Simulation summary

Ba2CaSe3 (barium calcium selenide) [P-3m1], on the lattice of Ba2CaTe3
functional: LC-ωPBE
calculated Eg: 7.67 eV

27R-SiC [R3m]
functional: HSE
calculated Eg: 2.95 eV
lab value: SiC (4H, P63mc): band gap = 3.26 eV (indirect)